First-principles data

1. As2CsKZn2 [P-3m1], neutral zinc vacancy defect, 24-atom host supercell, chemical potentials taken from the elemental phases: DFT-r2SCAN (remark: doubtful) formation energy E_f 2.00 eV
2. (11-20) AgF2Ni surface [R-3m], 5.8 Å slab: HISS maximum local spin moment 1.804 Bohr magnetons
3. NbO4Y [I4_1/amd]: DFT-HSE06 hole effective mass (harmonic mean over directions) 1.521 m0
4. AlNbO4 [P2_12_12], neutral oxygen vacancy defect (next to 1 Al and 2 Nb), simulation box of 24 atoms: DFT-HSE06 calculated largest Eg near the Fermi energy 2.570 eV, calculated energy gap between occupied and unoccupied states 1.085 eV
5. Co2Ni3Al5 [P4/mmm], neutral Al vacancy (site 3 of 3), 40-atom cell: DFT-r2SCAN density of states within about 0.4 eV of the Fermi energy 0.469 states/eV per atom
6. CaMg5Pt6 [Cmmm]: DFT-PBEsol wavenumber of the lowest-lying optical phonon at the Brillouin zone centre (negative if imaginary) 76.62 1/cm
7. Lu4Te3S2O2 [C2]: DFT-r2SCAN hole effective mass (harmonic mean over directions) 0.316 m0
8. (100) Al2CaTe4 surface [I422], 16.0 Å slab: DFT (LDA) (remark: doubtful: it includes the strain energy of another functional's geometry) surface energy per unit area 0.28 J/m2
9. FeIr2 [P2_1/m], neutral oxygen in an interstitial position, Ir-rich limit, 24-atom supercell: vdW-DF2 (remark: doubtful: it includes the strain energy of another functional's geometry) formation energy E_f 2.74 eV
10. (100) CoI2O6 surface [P2_1], 10.8 Å slab: DFT-PBEsol surface energy per unit area 0.58 J/m2
11. Cd2Mg2S3Se2Zn [Cm]: sX-LDA (remark: doubtful: it includes the strain energy of another functional's geometry) mixing energy relative to Cd4ZnS3Se2 and Mg4ZnS3Se2 in the Cm structure 1.676 meV atom⁻¹
12. InN8Sc7 [P4/mmm], yttrium dopant on a scandium site (site 1 of 4), dopant: Y, 14.3%: DFT-HSE06 calculated largest Eg near the Fermi energy 1.029 eV, calculated energy gap between occupied and unoccupied states 1.029 eV
13. C4N3Na [P-1], boron dopant on a carbon site (site 2 of 4), dopant: B, 6.25%: GW (G0W0 from r2SCAN) calculated largest Eg near the Fermi energy 4.018 eV, calculated energy gap between occupied and unoccupied states 2.468 eV
14. β-AuTi3 [Pm-3n], niobium dopant on a gold site, 1/8 substitution: DFT-r2SCAN density of states within about 0.4 eV of the Fermi energy 1.154 states/eV per atom
15. Au2Sr3 [R-3], silver dopant on a gold site, 1/12 substitution: DFT-r2SCAN ΔE_sub 1.16 eV
16. Cr4Se8Ti [P-3m1], arsenic dopant on a selenium site (4-fold site), 1/16 substitution: PET-OMat-S (machine-learned potential) ΔE_sub 1.10 eV